## α-cristobalite SiO2(101) with 4.9 single silanols per nm², reaction In-O-H* + AlMe3 → In-O-AlMe2* + CH4 (next cycle's ligand exchange; following O-H* + InMe3 → O-InMe2* + CH4 and then O-InMe2* + H2O → O-InMe(OH)* + CH4 and then O-InMe(OH)* + H2O → O-In(OH)2* + CH4; the grafted In is bonded to one O and one OH of the surface), 1.63 nm² cell
HSE06-D3(BJ)//r²SCAN+rVV10 results
remark: not checked against measurements; the starting surface has a lower form
ΔE_ads of the pre-reaction complex (negative when bound): -1.84 eV
reaction energy with reactants and products at infinite separation: -2.15 eV
ΔE (separated reactants → adsorbed products, before desorption): -2.35 eV
energy cost of releasing the product molecule from the surface into the gas phase: 0.20 eV

## Ge(100)-(2×1), with one OH and one H on each dimer, and every OH on the same side of the row, etch step (*Ge)2(*GeH)Ge(OH) + HCl(g) → (*Ge)(*GeH)GeCl(OH) + *GeH (HCl breaking the Ge-Ge back bond), at the Ge that starts bonded to O at 1.80, Ge at 2.44, Ge at 2.45 and Ge at 2.52 Å, whose 2.45 Å bond breaks, 1.28 nm² cell
rev-vdW-DF2//r²SCAN+rVV10 results
remark: not checked against measurements; a proton is already shared or passed in the adsorbed state
ΔE_ads prior to reaction (< 0 when bound): -0.79 eV

## bare Si(100)-p(2×2) with buckled dimers, reaction AlEt3 → AlEt2* + Et* (dissociative adsorption), calculated in a cell of 1.18 square nanometers
r²SCAN+rVV10 results
remark: not checked against measurements
ΔE_ads of the pre-reaction complex (negative when bound): -1.46 eV
product energy relative to the isolated reactants: -3.01 eV
E_product − E_separated reactants at the lowest-energy site found: -3.32 eV

## (10-10) surface of β-Si3N4 terminated by NH2 (4.5 nm⁻²) and NH (4.5 nm⁻²), etch step (*N)2SiF2 + HF(g) → (*N)SiF3 + *NH (HF breaking the Si-N back bond, with a neighbouring group of the surface as the proton's relay; once the site has reacted with 1 HF), computational cell spanning 1.32 nm² in the surface plane
RPBE//r²SCAN+rVV10 results
remark: not checked against measurements
ΔE_ads prior to reaction (< 0 when bound): -0.56 eV
ΔE (separated reactants → product): -0.66 eV